DFT results

Electron carriers in BiB4O6(OH)3 in No. 2 was studied in r2SCAN+SOC (remark: The electrons are so heavy that they may hop rather than move in bands, which the calculation assumes), where its (PF/τ)_max (300 K) equals 3.4 ×10¹⁰ W/(m K² s), its (PF/τ)_max (600 K) equals 4.3 ×10¹⁰ W/(m K² s) and its (PF/τ)_max (900 K) equals 4.3 ×10¹⁰ W/(m K² s).
Sr2BN2I in No. 11 was studied in r²SCAN, where its static dielectric constant κ equals 8.